Calculated properties

At the r2SCAN+rVV10 level, a surface O atom (bonded to 3 Al, and to Mg of the adsorbate; 2.6 Å below the adsorbate-free surface's top heavy atom; one of 2 alike) beside intact adsorbed MgCp2 on OH-terminated amorphous Al2O3 (7.2 OH nm⁻²) (surface coverage 0.90 nm⁻²) (remark: one small patch, and a learned potential made the glass; the surface is metastable, as it has a lower form; partly dissociated, with a bond stretched by over 18%; a bond of the surface opens) shows a shortest bond length O-Al of 1.78 Å, a longest bond length O-Al of 2.02 Å and a bond length O-Mg (to the adsorbate) of 2.27 Å.